Computed values

triclinic Ag4Hg2Sn2Se3S5 (space group P1) was studied in r²SCAN (remark: doubtful: the gap is so narrow that the bands may be inverted), where its hole mass (harmonic mean over directions) equals 0.160 m_e.

monoclinic Ba2CuAsO (space group P2_1/m) was studied in SOGGA11, where its hole mass (harmonic mean over directions) equals 0.427 m_e.

Within HLE16, monoclinic KZrSe2F (space group P2_1/m) (remark: doubtful) is found to have a hole mass (harmonic mean over directions) of 0.581 m_e.

Within vdW-DF, triclinic BaV2F12 (space group P1) (remark: doubtful) is found to have a hole mass (harmonic mean over directions) of 8.176 m_e.

Within LDA, an isolated sheet of triclinic ScSe2 (space group P-1) (3L) is found to have a hole mass (harmonic mean over directions) of 1.284 m_e.

orthorhombic ScInN2 (space group Pmc2_1) was studied in LDA, where its hole mass (harmonic mean over directions) equals 1.629 m_e.

An isolated sheet of monoclinic CrAlSe3 (space group P2_1/m) (2L) was studied in r²SCAN+rVV10, where its hole mass (harmonic mean over directions) equals 0.648 m_e and its largest spin moment on one atom equals 3.046 μB.

RbKBa4Bi2O10 (space group C2/m) was studied in GGA-PBEsol (remark: doubtful), where its hole mass (harmonic mean over directions) equals 1.812 m_e.

Within rVV10, monoclinic SnSSe (space group C2/m) (remark: doubtful) is found to have a hole mass (harmonic mean over directions) of 0.712 m_e.

A sheet of InSbS3 (space group C2/m) (2 layers) was studied in rVV10, where its hole mass (harmonic mean over directions) equals 0.798 m_e.

Within PBEsol+D3(BJ), cubic Ba8As4SeS (space group F-43m) is found to have a hole mass (harmonic mean over directions) of 1.331 m_e and an energy of mixing from Ba4As2S and Ba4As2Se in the Fd-3m structure of 0.757 meV/atom.

monoclinic Zr4S7Se (space group Cm) was studied in rVV10, where its hole mass (harmonic mean over directions) equals 0.639 m_e, its shear modulus (Hill average) equals 23.80 GPa, its Young's modulus (Hill average) equals 59.08 GPa and its Poisson's ratio (Hill average) equals 0.241.